Computed values

Task: estimate the PBEsol result for Ta4CN3 (space group R-3m) (at 2.5 GPa).
Answer: V/N 10.6 A^3/atom